DFT results

[hybrid DFT (HSE06)] near-interface oxygen vacancy in a-Al2O3/a-InGa3Zn2O8, 1.9 Å from interface 2 in a-Al2O3, coordinated by 2 Al, EF at the a-InGa3Zn2O8 VBM, chemical potential referenced to O2 molecules (remark: one site in one model; not checked against measurements): E_form(q = +1) = 2.49 eV
[rev-vdW-DF2] SiHCl2 adsorbed on Mo(321) (remark: this method missed its lab check): E_f [HCl(g)/SiH4(g)/H2(g) reference] = -4.46 eV
[optB88-vdW//rev-vdW-DF2] BH2 adsorbed on the Ru(10-15) surface (remark: the same calculation in rev-vdW-DF2 missed its lab check): ΔEf [BH3(g)/H2(g) reference] = -2.46 eV
[rev-vdW-DF2] CH3C(CH2)(CH3)NH2 adsorbed on the Ni(111) surface (remark: this method missed its lab check): E_f [CH4(g)/NH3(g)/H2(g) reference] = 2.06 eV